Relaxed structures from a DFT study of Mo on Si's site at the C core of the basal 90° Shockley partial in SiC (P63mc)

They can include metastable forms and reference structures, such as a clean host or a free molecule. Learned potentials proposed many of the starting structures, and made any amorphous part.

The defect in the dipole's cell (C448MoSi447, charge +2), relaxed in r2SCAN:
896
Lattice="19.5304 -20.1947 -1.4829 17.7455 20.1947 1.5496 0 0 12.3107" pbc="T T T"
C 7.015 -2.978 -0.08
Si 5.314 -2.281 -0.076
C 19.099 -17.971 -0.02
Si 20.897 -17.345 -0.017
C 20.983 -15.453 0.003
C 15.688 -15.424 -0.007
Si 17.462 -14.799 0
Si 22.774 -14.826 0.01
C 17.499 -12.907 0.019
C 22.814 -12.922 0.03
Si 15.737 -12.273 0.017
Si 21.04 -12.286 0.027
Si 26.389 -12.311 0.05
C 10.429 -10.413 0.023
C 15.736 -10.395 0.032
C 21.052 -10.391 0.042
Si 13.964 -9.777 0.031
Si 19.272 -9.759 0.041
C 8.647 -7.948 0.008
C 13.941 -7.899 0.046
Si 10.42 -7.354 0.035
C 31.81 -5.317 0.032
Si 6.935 -4.864 -0.034
Si 28.177 -4.581 0.037
C 33.731 -2.812 0.002
C 28.167 -2.603 0.003
Si 31.965 -2.153 -0.015
C 26.399 -10.396 0.054
Si 24.618 -9.748 0.051
C 19.25 -7.863 0.056
C 24.615 -7.831 0.063
C 29.972 -7.825 0.053
Si 15.697 -7.258 0.054
Si 21.022 -7.231 0.062
Si 26.398 -7.18 0.065
C 10.41 -5.501 0.054
C 15.646 -5.374 0.074
C 20.969 -5.339 0.08
C 26.382 -5.258 0.078
Si 12.138 -4.813 0.065
Si 17.394 -4.727 0.08
Si 22.737 -4.695 0.089
C 12.075 -2.923 0.095
C 17.281 -2.834 0.1
C 22.622 -2.8 0.116
Si 10.309 -2.375 0.083
Si 15.486 -2.219 0.105
Si 20.794 -2.188 0.108
Si 26.225 -2.081 0.125
C 15.262 -0.333 0.128
C 20.58 -0.304 0.125
Si 18.773 0.323 0.113
C 9.991 -0.511 0.169
Si 13.437 0.281 0.156
Si 24.043 0.371 0.181
C 25.836 -0.223 0.287
C 29.619 -0.199 1.31
C 7.8 -0.609 1.402
C 2.907 -0.323 1.44
Si 4.727 0.281 1.411
Si 31.406 0.389 1.432
Si 18.242 -17.332 1.521
C 23.655 -15.471 1.547
C 18.326 -15.442 1.538
Si 14.833 -14.773 1.533
Si 20.108 -14.811 1.544
Si 7.767 -7.349 1.541
C 7.776 -5.484 1.529
C 4.425 -2.891 1.475
C 30.993 -2.761 1.536
Si 7.818 -2.469 1.511
Si 2.7 -2.222 1.471
Si 34.661 -2.187 1.536
Si 29.205 -2.058 1.503
C 34.865 -0.291 1.506
Si 36.674 0.333 1.518
C 4.938 2.177 1.457
C 31.585 2.275 1.506
Si 6.763 2.796 1.497
Si 33.36 2.885 1.52
Si 28.166 3.029 1.523
C 6.818 4.69 1.512
C 28.179 4.872 1.543
Si 29.949 5.456 1.541
Si 10.43 10.439 1.544
C 15.798 12.31 1.534
C 21.098 12.282 1.54
Si 17.582 12.929 1.533
Si 22.87 12.883 1.54
Si 12.241 12.973 1.531
C 17.64 14.823 1.515
C 22.907 14.763 1.521
Si 19.43 15.447 1.512
Si 14.096 15.483 1.51
C 19.549 17.346 1.486
Si 17.804 17.993 1.484
C 14.856 -12.893 1.553
C 20.15 -12.914 1.562
C 25.487 -12.939 1.584
Si 13.092 -12.268 1.552
Si 18.382 -12.281 1.561
Si 23.709 -12.292 1.574
C 13.087 -10.403 1.566
C 18.388 -10.394 1.576
C 23.724 -10.388 1.586
Si 11.313 -9.803 1.564
Si 16.614 -9.763 1.575
Si 21.941 -9.754 1.585
Si 27.291 -9.747 1.596
C 11.301 -7.94 1.573
C 16.589 -7.874 1.59
C 21.927 -7.851 1.599
C 27.295 -7.82 1.601
Si 13.053 -7.293 1.584
Si 18.352 -7.242 1.597
Si 23.705 -7.211 1.605
Si 29.078 -7.174 1.59
C 13.015 -5.417 1.604
C 18.296 -5.354 1.615
C 23.665 -5.311 1.622
C 29.09 -5.238 1.577
Si 9.539 -4.896 1.585
Si 14.75 -4.75 1.613
Si 20.054 -4.714 1.623
Si 25.443 -4.651 1.626
Si 30.921 -4.664 1.566
C 9.542 -3.03 1.625
C 14.642 -2.855 1.637
C 19.937 -2.82 1.644
Si 12.854 -2.258 1.647
Si 18.127 -2.201 1.641
C 10.502 2.099 1.628
C 15.941 2.202 1.632
C 21.252 2.229 1.635
C 26.43 2.393 1.628
Si 12.312 2.772 1.629
Si 17.705 2.838 1.626
Si 22.986 2.881 1.634
C 12.24 4.674 1.593
C 17.618 4.726 1.603
C 22.924 4.762 1.606
Si 8.631 5.297 1.562
Si 14.027 5.334 1.595
Si 19.381 5.366 1.601
Si 24.664 5.435 1.592
C 8.638 7.222 1.553
C 13.994 7.24 1.574
C 19.341 7.257 1.581
C 24.644 7.302 1.577
C 29.954 7.323 1.561
Si 12.208 7.869 1.567
Si 17.56 7.879 1.576
Si 22.869 7.895 1.578
Si 28.181 7.925 1.563
C 12.207 9.78 1.551
C 17.55 9.77 1.557
C 22.856 9.767 1.564
Si 15.776 10.407 1.552
Si 21.088 10.395 1.558
Si 26.397 10.382 1.566
C 25.351 -2.749 1.66
Si 23.486 -2.161 1.659
C 12.533 -0.377 1.706
C 17.923 -0.315 1.653
C 23.219 -0.28 1.706
Si 16.108 0.31 1.66
Si 21.417 0.34 1.668
Si 10.63 0.193 1.769
Si 26.614 0.55 1.85
Si 28.816 0.557 2.786
Si 7.274 0.258 2.939
C 6.968 -3.02 3.044
Si 5.291 -2.276 3.02
C 5.494 -0.37 2.972
C 32.204 -0.263 2.999
Si 2.052 0.32 2.988
Si 34.023 0.353 3.041
C 7.644 2.119 3.018
C 2.234 2.21 3.003
C 29.008 2.394 3.041
Si 4.045 2.828 3.004
Si 30.767 2.95 3.045
Si 16.773 15.463 3.05
C 16.887 17.363 3.028
C 19.097 -17.971 3.059
Si 20.895 -17.345 3.064
C 20.981 -15.452 3.081
C 15.686 -15.423 3.071
Si 17.462 -14.799 3.078
Si 22.772 -14.824 3.09
C 17.498 -12.908 3.096
C 22.814 -12.921 3.109
Si 15.736 -12.274 3.095
Si 21.04 -12.285 3.105
Si 26.388 -12.31 3.129
C 10.428 -10.413 3.099
C 15.735 -10.395 3.109
C 21.051 -10.391 3.12
C 26.398 -10.395 3.132
Si 13.963 -9.776 3.107
Si 19.272 -9.759 3.118
Si 24.618 -9.748 3.129
C 8.647 -7.948 3.084
C 13.941 -7.897 3.121
C 19.251 -7.863 3.133
C 24.614 -7.831 3.141
C 29.972 -7.826 3.13
Si 10.417 -7.348 3.107
Si 15.697 -7.257 3.13
Si 21.022 -7.231 3.14
Si 26.397 -7.182 3.143
C 10.404 -5.491 3.123
C 15.643 -5.373 3.148
C 31.808 -5.315 3.11
Si 6.916 -4.882 3.069
Si 12.135 -4.811 3.146
Si 28.176 -4.586 3.113
C 33.725 -2.809 3.081
C 28.163 -2.609 3.079
Si 31.955 -2.155 3.064
C 34.198 2.24 3.061
Si 9.534 2.692 3.137
C 9.522 4.623 3.114
C 14.937 4.709 3.138
C 20.279 4.737 3.145
C 25.549 4.833 3.134
C 30.811 4.818 3.076
Si 5.923 5.346 3.052
Si 11.322 5.298 3.125
Si 16.712 5.353 3.137
Si 22.031 5.384 3.14
Si 27.303 5.47 3.091
C 11.31 7.22 3.106
C 16.672 7.251 3.117
C 21.997 7.267 3.12
C 27.296 7.328 3.101
Si 9.532 7.868 3.094
Si 14.887 7.873 3.111
Si 20.22 7.883 3.117
Si 25.521 7.915 3.112
C 9.537 9.789 3.083
C 14.882 9.773 3.093
C 20.207 9.766 3.099
C 25.511 9.774 3.106
Si 13.105 10.417 3.087
Si 18.437 10.402 3.093
Si 23.738 10.385 3.1
C 13.125 12.33 3.072
C 18.454 12.297 3.075
C 23.739 12.26 3.085
Si 14.918 12.944 3.07
Si 20.229 12.912 3.075
C 14.971 14.842 3.052
C 20.282 14.802 3.056
Si 22.061 15.407 3.057
C 20.969 -5.338 3.158
C 26.381 -5.259 3.155
Si 17.392 -4.727 3.156
Si 22.738 -4.695 3.167
C 12.066 -2.923 3.182
C 17.274 -2.833 3.175
C 22.625 -2.799 3.195
Si 10.301 -2.388 3.209
Si 15.476 -2.218 3.178
Si 20.795 -2.188 3.186
Si 26.226 -2.093 3.199
C 15.238 -0.333 3.198
C 20.584 -0.303 3.205
Si 13.4 0.278 3.231
Si 18.773 0.324 3.19
C 13.242 2.17 3.175
C 18.61 2.215 3.169
C 23.871 2.262 3.181
Si 15.022 2.818 3.165
Si 20.36 2.853 3.169
Si 25.569 2.977 3.158
Si 24.035 0.376 3.251
C 25.842 -0.225 3.351
C 9.828 -0.554 3.462
C 8.258 -0.56 4.213
C 29.529 -0.194 4.401
Si 7.87 -2.4 4.541
C 2.885 -0.321 4.534
Si 4.684 0.298 4.519
Si 31.398 0.405 4.523
C 4.917 2.187 4.544
C 17.991 19.89 4.541
Si 18.242 -17.331 4.6
C 23.653 -15.468 4.628
C 18.326 -15.441 4.616
Si 14.834 -14.773 4.613
Si 20.108 -14.811 4.623
C 14.856 -12.893 4.631
C 20.15 -12.913 4.641
Si 13.092 -12.268 4.63
Si 18.382 -12.281 4.638
C 13.087 -10.403 4.642
Si 11.313 -9.802 4.639
C 11.3 -7.939 4.645
Si 7.766 -7.358 4.622
C 7.778 -5.503 4.61
Si 30.919 -4.663 4.645
C 4.411 -2.887 4.561
C 30.984 -2.753 4.614
Si 2.689 -2.22 4.557
Si 34.66 -2.187 4.615
Si 29.186 -2.076 4.587
C 34.866 -0.291 4.581
Si 36.673 0.333 4.598
C 31.575 2.281 4.586
Si 6.753 2.794 4.56
Si 33.36 2.887 4.6
Si 28.174 3.023 4.598
C 6.812 4.69 4.59
C 28.18 4.864 4.621
Si 8.625 5.292 4.64
Si 29.949 5.455 4.619
C 8.636 7.221 4.632
C 29.954 7.321 4.638
Si 12.206 7.865 4.643
Si 28.181 7.925 4.64
C 12.206 9.778 4.627
C 17.55 9.77 4.635
C 22.856 9.766 4.641
Si 10.43 10.438 4.621
Si 15.776 10.407 4.629
Si 21.086 10.392 4.636
Si 26.397 10.382 4.643
C 15.797 12.31 4.611
C 21.094 12.277 4.618
Si 17.581 12.929 4.61
Si 22.864 12.875 4.621
Si 12.24 12.974 4.608
C 22.894 14.748 4.604
C 17.638 14.823 4.593
Si 19.427 15.447 4.591
Si 14.094 15.484 4.587
C 19.543 17.346 4.567
Si 17.799 17.993 4.563
C 25.486 -12.94 4.663
Si 23.71 -12.292 4.653
C 18.388 -10.393 4.653
C 23.724 -10.389 4.664
Si 16.614 -9.763 4.651
Si 21.941 -9.754 4.662
Si 27.291 -9.748 4.674
C 16.588 -7.874 4.666
C 21.928 -7.85 4.677
C 27.295 -7.82 4.679
Si 13.054 -7.295 4.66
Si 18.352 -7.242 4.673
Si 23.706 -7.212 4.683
Si 29.078 -7.176 4.667
C 13.017 -5.42 4.679
C 18.296 -5.354 4.691
C 23.666 -5.311 4.7
C 29.09 -5.239 4.655
Si 9.538 -4.915 4.669
Si 14.752 -4.751 4.69
Si 20.054 -4.714 4.699
Si 25.446 -4.652 4.705
C 9.547 -3.079 4.721
C 14.647 -2.857 4.715
C 19.936 -2.821 4.72
C 25.359 -2.746 4.741
Si 12.862 -2.26 4.729
Si 18.126 -2.202 4.715
Si 23.492 -2.162 4.738
C 17.921 -0.316 4.725
Si 16.103 0.309 4.729
Si 21.424 0.34 4.747
C 10.502 2.088 4.707
C 15.941 2.202 4.706
C 21.257 2.23 4.713
C 26.439 2.384 4.706
Si 12.304 2.771 4.704
Si 17.705 2.838 4.702
Si 22.989 2.882 4.713
C 12.237 4.672 4.67
C 17.618 4.726 4.68
C 22.925 4.762 4.684
Si 14.023 5.333 4.671
Si 19.381 5.365 4.678
Si 24.665 5.434 4.671
C 13.993 7.239 4.651
C 19.341 7.257 4.658
C 24.645 7.301 4.655
Si 17.559 7.879 4.653
Si 22.869 7.895 4.656
C 12.555 -0.378 4.798
C 23.239 -0.279 4.788
Si 10.681 0.191 4.91
Si 26.558 0.557 4.89
Si 7.472 0.215 5.854
C 5.602 -0.361 5.993
Si 28.899 0.568 5.956
C 19.098 -17.969 6.139
Si 20.896 -17.343 6.144
C 15.688 -15.423 6.149
Si 6.929 -4.86 6.132
C 7.001 -2.983 6.089
Si 5.321 -2.26 6.078
Si 31.958 -2.154 6.142
C 32.216 -0.261 6.067
Si 2.049 0.322 6.076
Si 34.03 0.352 6.114
C 7.677 2.11 6.067
C 2.231 2.213 6.086
C 34.199 2.24 6.138
C 28.999 2.395 6.133
Si 4.041 2.834 6.087
Si 30.773 2.953 6.136
Si 5.924 5.344 6.128
C 13.124 12.329 6.149
Si 14.917 12.944 6.147
C 14.97 14.842 6.13
C 20.279 14.802 6.135
Si 22.056 15.41 6.137
Si 16.773 15.463 6.128
C 16.886 17.363 6.108
C 20.981 -15.451 6.161
Si 17.463 -14.798 6.157
Si 22.772 -14.824 6.169
C 17.499 -12.907 6.174
C 22.814 -12.921 6.188
Si 15.737 -12.273 6.173
Si 21.04 -12.285 6.184
Si 26.389 -12.311 6.206
C 10.43 -10.414 6.176
C 15.736 -10.395 6.187
C 21.051 -10.39 6.197
C 26.399 -10.395 6.21
Si 13.964 -9.778 6.184
Si 19.272 -9.759 6.196
Si 24.618 -9.748 6.207
C 8.649 -7.954 6.163
C 13.942 -7.9 6.196
C 19.25 -7.863 6.21
C 24.615 -7.831 6.219
C 29.972 -7.825 6.208
Si 10.421 -7.358 6.186
Si 15.697 -7.259 6.206
Si 21.022 -7.231 6.217
Si 26.398 -7.182 6.221
C 10.412 -5.508 6.203
C 15.646 -5.375 6.224
C 20.969 -5.339 6.235
C 26.383 -5.26 6.234
C 31.808 -5.315 6.186
Si 12.141 -4.822 6.223
Si 17.394 -4.728 6.232
Si 22.738 -4.696 6.244
Si 28.18 -4.591 6.195
C 33.726 -2.809 6.158
C 28.172 -2.617 6.164
C 13.249 2.17 6.248
C 18.612 2.215 6.244
Si 9.546 2.696 6.208
Si 15.025 2.819 6.24
Si 20.361 2.853 6.246
C 9.528 4.627 6.192
C 14.939 4.71 6.214
C 20.28 4.737 6.221
C 25.552 4.83 6.21
C 30.809 4.818 6.157
Si 11.323 5.3 6.201
Si 16.713 5.354 6.213
Si 22.032 5.383 6.218
Si 27.304 5.47 6.171
C 11.311 7.221 6.184
C 16.673 7.252 6.194
C 21.998 7.267 6.198
C 27.297 7.327 6.177
Si 9.532 7.868 6.171
Si 14.887 7.874 6.188
Si 20.22 7.883 6.194
Si 25.521 7.914 6.189
C 9.537 9.789 6.161
C 14.882 9.773 6.17
C 20.206 9.765 6.177
C 25.512 9.774 6.183
Si 13.105 10.417 6.164
Si 18.437 10.402 6.171
Si 23.737 10.383 6.179
C 18.453 12.297 6.153
C 23.738 12.255 6.163
Si 20.228 12.912 6.153
C 12.084 -2.935 6.261
C 17.281 -2.835 6.251
C 22.625 -2.8 6.27
Si 10.322 -2.411 6.286
Si 15.486 -2.219 6.253
Si 20.796 -2.19 6.261
Si 26.249 -2.099 6.28
C 15.258 -0.334 6.274
C 20.587 -0.305 6.278
Si 13.432 0.278 6.306
Si 18.776 0.323 6.262
Si 24.061 0.385 6.332
C 23.877 2.264 6.259
Si 25.576 2.975 6.257
C 25.931 -0.218 6.441
C 9.891 -0.576 6.565
C 8.322 -0.561 7.248
C 29.619 -0.201 7.488
C 4.433 -2.877 7.628
Si 7.895 -2.394 7.6
Si 2.706 -2.217 7.629
C 2.932 -0.32 7.599
Si 4.76 0.293 7.561
Si 31.422 0.393 7.605
C 4.937 2.184 7.613
Si 6.773 2.778 7.611
C 19.541 17.346 7.65
Si 17.798 17.994 7.645
C 17.99 19.89 7.625
Si 18.243 -17.33 7.678
C 23.658 -15.473 7.705
C 18.327 -15.44 7.694
Si 14.835 -14.772 7.691
Si 20.108 -14.81 7.701
C 14.858 -12.892 7.708
C 20.15 -12.912 7.718
C 25.489 -12.945 7.739
Si 13.093 -12.268 7.708
Si 18.382 -12.281 7.716
Si 23.711 -12.293 7.731
C 13.089 -10.404 7.721
C 18.388 -10.393 7.731
C 23.725 -10.389 7.742
Si 11.314 -9.806 7.718
Si 16.613 -9.764 7.729
Si 21.941 -9.754 7.74
C 11.303 -7.946 7.724
C 16.588 -7.874 7.744
Si 7.766 -7.356 7.696
Si 13.057 -7.301 7.737
Si 29.079 -7.175 7.747
C 7.779 -5.498 7.68
C 29.092 -5.24 7.735
Si 9.544 -4.926 7.744
Si 30.923 -4.665 7.724
C 30.995 -2.76 7.694
Si 34.662 -2.187 7.694
Si 29.207 -2.069 7.667
C 34.869 -0.291 7.659
Si 36.675 0.335 7.678
C 31.584 2.278 7.665
Si 33.362 2.887 7.68
Si 28.165 3.032 7.7
C 6.821 4.68 7.662
C 12.242 4.675 7.747
C 28.18 4.872 7.701
Si 8.629 5.294 7.713
Si 14.027 5.335 7.747
Si 24.665 5.433 7.75
Si 29.95 5.457 7.702
C 8.637 7.222 7.709
C 13.994 7.241 7.729
C 19.341 7.257 7.736
C 24.645 7.3 7.731
C 29.955 7.323 7.716
Si 12.207 7.867 7.72
Si 17.56 7.88 7.73
Si 22.869 7.894 7.733
Si 28.181 7.925 7.718
C 12.207 9.78 7.705
C 17.55 9.771 7.713
C 22.856 9.764 7.719
Si 10.43 10.439 7.699
Si 15.776 10.408 7.706
Si 21.087 10.394 7.713
Si 26.398 10.378 7.722
C 15.797 12.31 7.689
C 21.097 12.281 7.695
Si 17.581 12.929 7.688
Si 22.868 12.881 7.697
Si 12.24 12.974 7.685
C 17.638 14.823 7.671
C 22.904 14.759 7.679
Si 19.426 15.447 7.67
Si 14.095 15.484 7.665
Si 27.291 -9.747 7.751
C 21.928 -7.85 7.754
C 27.295 -7.819 7.757
Si 18.352 -7.243 7.751
Si 23.706 -7.211 7.76
C 13.025 -5.43 7.755
C 18.296 -5.355 7.769
C 23.667 -5.31 7.777
Si 14.758 -4.755 7.767
Si 20.055 -4.715 7.777
Si 25.446 -4.65 7.782
C 9.562 -3.096 7.795
C 14.663 -2.862 7.79
C 19.939 -2.821 7.797
C 25.36 -2.744 7.813
Si 12.885 -2.267 7.802
Si 18.131 -2.203 7.792
Si 23.494 -2.163 7.812
C 17.933 -0.317 7.8
Si 16.123 0.31 7.802
Si 21.429 0.34 7.818
C 10.52 2.081 7.781
C 15.947 2.202 7.781
C 21.256 2.229 7.789
C 26.435 2.391 7.797
Si 12.316 2.774 7.777
Si 17.708 2.839 7.778
Si 22.99 2.88 7.796
C 17.62 4.727 7.756
C 22.925 4.761 7.76
Si 19.383 5.366 7.756
C 12.602 -0.38 7.871
C 23.25 -0.28 7.856
Si 10.747 0.176 7.983
Si 26.64 0.554 8.056
Si 7.52 0.223 8.896
Si 28.839 0.556 8.996
C 5.653 -0.363 9.068
C 32.235 -0.264 9.149
Si 2.078 0.321 9.143
C 7.7 2.113 9.143
C 19.102 -17.969 9.214
Si 20.899 -17.344 9.218
C 20.983 -15.451 9.236
C 15.689 -15.423 9.227
Si 17.462 -14.798 9.234
Si 22.775 -14.826 9.244
C 8.649 -7.953 9.239
Si 6.936 -4.86 9.204
C 7.015 -2.977 9.155
C 33.73 -2.812 9.237
C 28.169 -2.602 9.239
Si 5.335 -2.258 9.151
Si 31.965 -2.154 9.222
Si 34.034 0.351 9.194
C 2.243 2.212 9.161
C 34.203 2.24 9.216
C 29.013 2.4 9.208
Si 4.056 2.826 9.158
Si 30.771 2.951 9.214
C 30.813 4.82 9.234
Si 5.929 5.337 9.2
Si 9.534 7.87 9.247
C 9.537 9.79 9.239
C 14.883 9.774 9.248
Si 13.106 10.418 9.241
Si 18.437 10.403 9.249
C 13.125 12.33 9.227
C 18.455 12.299 9.23
C 23.739 12.257 9.239
Si 14.918 12.944 9.224
Si 20.231 12.915 9.23
C 14.971 14.842 9.207
C 20.285 14.806 9.212
Si 22.065 15.418 9.209
Si 16.773 15.463 9.206
C 16.886 17.363 9.187
C 17.499 -12.907 9.252
C 22.815 -12.922 9.264
Si 15.737 -12.273 9.251
Si 21.04 -12.285 9.261
Si 26.39 -12.311 9.283
C 10.43 -10.413 9.255
C 15.736 -10.395 9.265
C 21.052 -10.391 9.275
C 26.399 -10.396 9.287
Si 13.964 -9.777 9.264
Si 19.272 -9.759 9.274
Si 24.618 -9.748 9.285
C 13.941 -7.9 9.277
C 19.25 -7.863 9.288
C 24.615 -7.831 9.297
C 29.972 -7.825 9.286
Si 10.423 -7.362 9.263
Si 15.698 -7.259 9.286
Si 21.022 -7.231 9.295
Si 26.398 -7.18 9.299
C 10.419 -5.514 9.279
C 15.647 -5.376 9.304
C 20.969 -5.339 9.313
C 26.383 -5.256 9.311
C 31.81 -5.317 9.265
Si 12.153 -4.833 9.298
Si 17.396 -4.729 9.311
Si 22.738 -4.695 9.321
Si 28.178 -4.582 9.272
C 12.115 -2.955 9.331
C 17.286 -2.836 9.33
C 22.626 -2.798 9.346
Si 10.364 -2.445 9.343
Si 15.495 -2.221 9.332
Si 20.797 -2.189 9.338
C 15.286 -0.334 9.347
Si 18.777 0.323 9.341
C 13.265 2.174 9.321
C 18.61 2.215 9.322
C 23.87 2.26 9.339
Si 9.569 2.709 9.274
Si 15.035 2.824 9.315
Si 20.36 2.852 9.324
Si 25.568 2.976 9.332
C 9.535 4.634 9.265
C 14.944 4.714 9.291
C 20.279 4.737 9.299
C 25.547 4.834 9.29
Si 11.331 5.306 9.277
Si 16.717 5.356 9.291
Si 22.032 5.383 9.296
Si 27.301 5.472 9.25
C 11.314 7.225 9.261
C 16.675 7.253 9.272
C 21.998 7.267 9.275
C 27.296 7.33 9.256
Si 14.889 7.876 9.265
Si 20.22 7.883 9.272
Si 25.52 7.914 9.267
C 20.207 9.767 9.255
C 25.511 9.773 9.261
Si 23.737 10.383 9.256
Si 26.228 -2.081 9.362
C 20.589 -0.304 9.353
Si 13.479 0.283 9.369
Si 24.052 0.371 9.421
C 25.845 -0.223 9.528
C 9.983 -0.616 9.583
C 8.507 -0.6 10.209
C 29.624 -0.196 10.552
Si 4.801 0.285 10.637
C 4.434 -2.885 10.696
Si 7.92 -2.414 10.665
Si 2.711 -2.219 10.704
Si 29.208 -2.055 10.741
C 2.948 -0.322 10.677
C 34.876 -0.292 10.736
Si 31.412 0.388 10.674
C 4.953 2.178 10.693
C 31.587 2.276 10.741
Si 6.777 2.778 10.674
C 6.828 4.679 10.741
C 17.64 14.824 10.748
Si 19.43 15.449 10.746
Si 14.096 15.483 10.744
C 19.55 17.348 10.722
Si 17.805 17.994 10.72
C 18.007 19.891 10.698
Si 18.243 -17.331 10.753
C 23.659 -15.474 10.78
C 18.327 -15.441 10.771
Si 14.834 -14.773 10.768
Si 20.109 -14.811 10.777
C 14.857 -12.892 10.786
C 20.151 -12.913 10.796
C 25.489 -12.944 10.815
Si 13.093 -12.268 10.786
Si 18.383 -12.281 10.794
Si 23.711 -12.293 10.807
C 13.088 -10.403 10.799
C 18.388 -10.393 10.809
C 23.725 -10.389 10.82
Si 11.314 -9.804 10.798
Si 16.614 -9.763 10.808
Si 21.941 -9.754 10.818
Si 27.291 -9.747 10.829
C 11.302 -7.942 10.807
C 16.588 -7.874 10.823
C 21.928 -7.851 10.832
C 27.295 -7.819 10.834
Si 7.766 -7.356 10.771
Si 13.056 -7.299 10.819
Si 18.352 -7.243 10.83
Si 23.705 -7.211 10.838
Si 29.079 -7.173 10.824
C 7.782 -5.499 10.754
C 13.023 -5.426 10.84
C 18.296 -5.355 10.848
C 29.091 -5.237 10.812
Si 9.55 -4.932 10.818
Si 14.758 -4.755 10.847
Si 30.922 -4.663 10.801
C 30.996 -2.76 10.77
Si 34.665 -2.187 10.77
Si 36.68 0.334 10.751
C 10.543 2.1 10.84
Si 12.335 2.786 10.848
Si 33.361 2.886 10.756
Si 28.167 3.027 10.766
C 12.25 4.683 10.823
C 17.619 4.726 10.835
C 22.923 4.761 10.839
C 28.18 4.872 10.777
Si 8.636 5.299 10.787
Si 14.033 5.339 10.825
Si 19.382 5.366 10.834
Si 24.663 5.435 10.827
Si 29.95 5.456 10.777
C 8.638 7.224 10.786
C 13.997 7.244 10.806
C 19.342 7.258 10.814
C 24.644 7.303 10.81
C 29.955 7.323 10.794
Si 12.21 7.871 10.797
Si 17.561 7.88 10.808
Si 22.869 7.895 10.811
Si 28.181 7.925 10.796
C 12.208 9.781 10.782
C 17.55 9.771 10.79
C 22.856 9.766 10.797
Si 10.431 10.439 10.777
Si 15.776 10.408 10.784
Si 21.088 10.395 10.791
Si 26.398 10.379 10.798
C 15.798 12.31 10.766
C 21.099 12.283 10.772
Si 17.582 12.93 10.766
Si 22.87 12.883 10.773
Si 12.241 12.973 10.764
C 22.909 14.762 10.753
C 23.665 -5.311 10.855
Si 20.055 -4.714 10.855
Si 25.444 -4.649 10.86
C 9.577 -3.108 10.854
C 14.665 -2.862 10.871
C 19.939 -2.82 10.875
C 25.352 -2.748 10.894
Si 12.889 -2.266 10.876
Si 18.13 -2.202 10.872
Si 23.487 -2.159 10.892
C 12.655 -0.374 10.916
C 17.93 -0.316 10.883
C 23.221 -0.28 10.94
Si 16.117 0.31 10.889
Si 21.42 0.339 10.901
C 15.944 2.202 10.863
C 21.251 2.229 10.868
C 26.432 2.39 10.868
Si 17.707 2.838 10.858
Si 22.986 2.879 10.871
Si 10.841 0.199 10.982
Si 26.623 0.546 11.11
Mo 7.813 0.217 12.045
Si 28.83 0.55 12.048
C 5.605 -0.41 12.18
C 32.234 -0.264 12.224
Si 2.068 0.32 12.215
C 2.242 2.211 12.235
Si 4.055 2.825 12.234
Si 34.032 0.351 12.268
C 7.733 2.198 12.258
C 34.204 2.24 12.293
C 29.009 2.396 12.281
Si 30.768 2.948 12.285
C 9.546 4.652 12.341
C 30.812 4.818 12.311
Si 5.928 5.338 12.28
Si 27.3 5.472 12.325
C 11.317 7.229 12.338
C 16.674 7.252 12.35
C 27.296 7.33 12.334
Si 9.534 7.87 12.326
Si 14.888 7.875 12.344
Si 20.22 7.883 12.35
Si 25.52 7.915 12.345
C 9.537 9.79 12.316
C 14.883 9.774 12.326
C 20.207 9.767 12.332
C 25.511 9.775 12.339
Si 13.106 10.418 12.32
Si 18.437 10.403 12.327
Si 23.737 10.384 12.333
C 13.125 12.329 12.305
C 18.455 12.299 12.308
C 23.739 12.258 12.317
Si 14.918 12.943 12.302
Si 20.231 12.915 12.307
C 14.972 14.841 12.285
C 20.286 14.804 12.288
Si 22.065 15.413 12.282
Si 16.774 15.463 12.283
C 16.89 17.362 12.261
C 13.249 2.173 12.408
C 18.609 2.215 12.402
C 23.868 2.261 12.415
Si 9.624 2.745 12.358
Si 15.028 2.82 12.398
Si 20.358 2.852 12.402
Si 25.567 2.976 12.399
C 14.94 4.711 12.371
C 20.278 4.737 12.378
C 25.547 4.835 12.366
Si 11.341 5.315 12.355
Si 16.715 5.355 12.37
Si 22.031 5.384 12.374
C 21.997 7.268 12.353
C 18 19.89 13.771
